Simulation summary

[DFT-PBE] KVS2 (R3m): density of states within about 0.2 eV of the Fermi level = 1.049 states/eV per atom, mean Fermi velocity = 0.750 10⁵ m/s, spin polarisation near the Fermi level = 100 %, largest spin moment on one atom = 1.851 μB
[DFT-PBE] Sn₂GeSi (No. 25), (001)-plane biaxial strain: -0.5%: density of states within about 0.2 eV of the Fermi level = 0.050 states/eV per atom
[DFT-PBE] Nb, under 4 GPa pressure: density of states within about 0.2 eV of the Fermi level = 1.511 states/eV per atom, mean Fermi velocity = 5.632 10⁵ m/s
[DFT-PBE] PtNi₃ intermetallic (No. 65), [010]–[100] shear strain: +1.5%: density of states within about 0.2 eV of the Fermi level = 1.587 states/eV per atom, spin polarisation near the Fermi level = -71.15 %, largest spin moment on one atom = 0.820 μB, energy relative to the unstrained cell = 1.099 meV/atom, shear stress = 1.911 GPa
[DFT-PBEsol] PtNi₃Si₄ (platinum nickel silicide) (No. 6), (001)-plane biaxial strain: +1%: density of states within about 0.2 eV of the Fermi level = 0.277 states/eV per atom, energy relative to the unstrained cell = 2.252 meV/atom, mean in-plane stress, positive in tension = 2.812 GPa
[DFT-PBE] NiFe intermetallic (No. 99): density of states within about 0.2 eV of the Fermi level = 0.745 states/eV per atom, spin polarisation near the Fermi level = -47.77 %, largest spin moment on one atom = 2.650 μB; vs experiment: Fe0.5Ni0.5 (alloy, Fm-3m): ordered moment 2.6 μB (for Fe, neutron diffraction and magnetometry)
[WC] CoSi2 (P-3m1): density of states within about 0.2 eV of the Fermi level = 0.558 states/eV per atom
[DFT (r2SCAN)] CoNi₄Al₅ intermetallic (No. 123), +0.5% [100] uniaxial strain: density of states within about 0.2 eV of the Fermi level = 0.447 states/eV per atom
[DFT-PBEsol] VWGe2Si2 (P4/mmm), +2% biaxial strain in the (001) plane, other dimensions held: density of states within about 0.2 eV of the Fermi level = 0.361 states/eV per atom, energy relative to the unstrained cell = 14.02 meV/atom, mean in-plane stress, positive in tension = 8.255 GPa
[DFT-PBEsol] NaInO₂ (sodium indium oxide) (No. 99), lattice fixed to that of CuInO₂ (remark: doubtful): density of states within about 0.2 eV of the Fermi level = 0.134 states/eV per atom
[DFT (r2SCAN)] WTaS₂Se₂, two-dimensional structure: density of states within about 0.2 eV of the Fermi level = 0.399 states/eV per atom
[DFT-PBE] NiPd intermetallic (No. 166): density of states within about 0.2 eV of the Fermi level = 1.573 states/eV per atom, mean Fermi velocity = 2.574 10⁵ m/s, spin polarisation near the Fermi level = -68.70 %, largest spin moment on one atom = 0.791 μB, Drude plasma energy (mean over directions) = 6.008 eV, Drude plasma energy (in the basal plane) = 6.193 eV